SnPt₄Sc₅ (space group P4/mmm)
functional: MGGAC
density of states within about 0.2 eV of the Fermi level: 0.569 states/eV per atom

Ta₂ZrMgO₈ (space group P2), N on the O site (N_{O}) (site 2 of 4), sublattice concentration 1/16
functional: N12
net spin moment of the cell: 0.999 μB
largest spin moment on one atom: 0.572 μB

Ga₄Co₅Mg (space group P4/mmm)
functional: PBEsol
lattice constant a: 2.865 Å
lattice constant c: 14.35 Å
density: 8.425 g/cm³
mean distance to the nearest neighbour: 2.447 Å
shortest distance between two atoms: 2.398 Å

Mg4Zr5 (space group I4/mmm), (100) surface, 14.1 Å film
functional: r2SCAN
mean distance to the nearest neighbour: 3.037 Å
distance between the film's outermost nuclei: 12.47 Å
shortest distance between two atoms: 2.855 Å

RhY₂Si₂ (space group C2/m), Pt on the Rh site (Pt_{Rh}), sublattice concentration 1/6
functional: PBEsol
density of states within about 0.4 eV of the Fermi level: 0.636 states/eV per atom

TiZrHf₃Se₉Cl, atomically thin sheet, pair in the far arrangement
functional: PBEsol
density of states within about 0.4 eV of the Fermi level: 0.349 states/eV per atom
interaction energy of the pair (negative for attraction): 0.127 eV

AlB2-type magnesium diboride (space group P6/mmm), Sn on the Mg site (Sn_{Mg}), sublattice concentration 1/24
functional: PBEsol
substitution energy: 2.05 eV

molybdenum mononitride (space group P6₃/mmc), Au on the Mo site (Au_{Mo}) (site 2 of 2), sublattice concentration 1/16
functional: r²SCAN+SOC
remark: doubtful: it includes the strain energy of another functional's geometry
substitution energy: 5.55 eV

NbSe2 (space group P63/mmc), Ti substituting for Nb (site 2 of 2), 25% Ti
functional: TPSS
density of states within about 0.4 eV of the Fermi level: 0.605 states/eV per atom

SnInAu₂, (100) thin film, approximately 8 Å in thickness, {11-20}-oriented in the parent hexagonal frame, bismuth in place of the outermost indium
functional: rVV10
density of states within about 0.2 eV of the Fermi level: 0.403 states/eV per atom

Ti2V4Co5Ir (space group Imm2)
functional: PET-OMat-S (machine-learned potential)
volume: 12.9 Å³ per atom

AlZnTi₂ (space group P4/mmm), neutral Ti antisite on the Al site (Ti_{Al}), 32-site supercell
functional: r²SCAN+D3(BJ)
density of states within about 0.4 eV of the Fermi level: 0.932 states/eV per atom